Calculated properties

Formula	Space group	System	Method	Remark	Result	experimental value
CuIn2Bi2	C2/c	Cd substituting for In, 1 in 12	PBEsol	-	lattice parameter a 6.449 angstrom; cell length b 12.06 angstrom; c lattice constant 6.333 angstrom; ⟨dNN⟩ (dopant site, 9-fold coordination) 3.110 angstrom; ΔV_atom/V_atom -0.396 %	-
Ba2FeNbO6	P4/mmm	Hf substituting for Nb, 1 in 4	PBEsol	not the ground state	lattice parameter a 4.013 angstrom; c lattice constant 8.120 angstrom; ⟨dNN⟩ (dopant site, 6-fold coordination) 2.060 angstrom; ΔV_atom/V_atom 0.429 %	-
InGd3O6	R-3, rhombohedral	zinc at the indium position (site 2 of 2), substituted fraction x = 1/4	PBEsol	-	lattice parameter a 9.558 angstrom; c lattice constant 11.13 angstrom; ⟨dNN⟩ (dopant site, 6-fold coordination) 2.192 angstrom; ΔV_atom/V_atom -0.989 %	-
Al8Mo2Ti	Cm, monoclinic	tantalum at the titanium position, substituted fraction x = 1/5	r2SCAN	-	lattice parameter a 9.242 angstrom; cell length b 3.707 angstrom; c lattice constant 9.953 angstrom; ⟨dNN⟩ (dopant site, 12-fold coordination) 2.803 angstrom; ΔV_atom/V_atom 0.142 %	-
NiIr2O6	P4_2/mnm, tetragonal	-	PBEsol	-	lattice parameter a 4.430 angstrom; c lattice constant 9.247 angstrom; ρ_calc 9.867 g/cm3; mean nearest-neighbour (NN) spacing 1.915 angstrom; minimum nearest-neighbour distance 1.915 angstrom	-
NpAsTe	P4/nmm, tetragonal	-	PBEsol	-	lattice parameter a 4.055 angstrom; c lattice constant 8.694 angstrom; ρ_calc 10.21 g/cm3; mean nearest-neighbour (NN) spacing 2.965 angstrom; minimum nearest-neighbour distance 2.867 angstrom	a = 4.23, c = 8.982 Å (ZrSiS type)
Ti6NO	R-3, rhombohedral	fluorine at the oxygen position, substituted fraction x = 1/4	r2SCAN	-	lattice parameter a 5.139 angstrom; c lattice constant 14.45 angstrom; ⟨dNN⟩ (dopant site, 6-fold coordination) 2.152 angstrom; ΔV_atom/V_atom 0.642 %	-
RuZrP	P31m, trigonal	antimony at the phosphorus position (next to 3 Ru and 6 Zr), substituted fraction x = 1/9	r2SCAN	-	lattice parameter a 6.530 angstrom; c lattice constant 3.816 angstrom; ⟨dNN⟩ (dopant site, 9-fold coordination) 2.798 angstrom; ΔV_atom/V_atom 2.829 %	-
As2Se3	P-3m1	-	HSE06+D3	-	lattice parameter a 3.740 angstrom; c lattice constant 9.596 angstrom; ρ_calc 5.526 g/cm3; mean nearest-neighbour (NN) spacing 2.632 angstrom; avg. interlayer spacing 9.596 angstrom	As2Se3 (amorphous): density 4.62 g/cm³ (bulk glass)
ordered In0.5Ga0.25Al0.25Te	I-42m, tetragonal	lead at the indium position, substituted fraction x = 1/8	r2SCAN	-	lattice parameter a 8.620 angstrom; c lattice constant 6.700 angstrom; ΔV_atom/V_atom -0.083 %	-
Sn9Y2Sr	P4/mmm, tetragonal	scandium at the yttrium position, substituted fraction x = 1/4	r2SCAN	-	lattice parameter a 4.768 angstrom; c lattice constant 13.94 angstrom; ⟨dNN⟩ (dopant site, 12-fold coordination) 3.265 angstrom; ΔV_atom/V_atom -0.961 %	-
Th2Zn17-type Co17Y2	-	-	r2SCAN	-	lattice parameter a 8.265 angstrom; c lattice constant 12.10 angstrom	a = 8.34, c = 12.19 Å (Th2Zn17 type)